DFT results

* non-crystalline Al2O3 with 7.2 surface OH groups per square nanometer, reaction MoF6 → MoF5* + F* at a full inhibitor layer of (dimethylamino)trimethylsilane (bound by SiMe3(NMe2) + H* → SiC3H9* + C2H7N; 2.7 per nm²), 1.11 nm² slab cell, gas phase at 10 Pa: transition-state theory on HSE06-D3(BJ)//r²SCAN+rVV10 (remark: not checked against measurements; one patch of a glass that a learned potential made; the slab has a lower form; with estimated vibrations) log10 of the site-normalized net reaction rate in s⁻¹ at 250 °C, with competing channels neglected -20.9, log10 of the site-normalized net reaction rate in s⁻¹ at 400 °C, with competing channels neglected -16.5, log10 of the site-normalized net reaction rate in s⁻¹ at 550 °C, with competing channels neglected -13.9
* bare NiSi(010) slab cut from the Pnma cell with b as its shortest edge, reaction RuO4 → RuO3* + O*, 1.13 nm² slab cell, gas phase at 10 Pa: transition-state theory on optB88-vdW//r²SCAN+rVV10 (remark: r2SCAN+rVV10 missed its lab check on sticking probabilities; a higher saddle may lie on the way; a structure isn't fully relaxed; other bonds change too; the adsorbed molecule has a nearly broken bond; the slab has a lower form) log10 of the site-normalized net reaction rate in s⁻¹ at 150 °C, with competing channels neglected 4.3, log10 of the site-normalized net reaction rate in s⁻¹ at 250 °C, with competing channels neglected 4.3, log10 of the site-normalized net reaction rate in s⁻¹ at 350 °C, with competing channels neglected 4.2, log10 of the site-normalized net reaction rate in s⁻¹ at 450 °C, with competing channels neglected 4.2